Computed values

Compound, Space group, Functional, Average volume per atom [A^3/atom]
AlIn₂Se₄, "I-4, #82", MS-B86bl, 31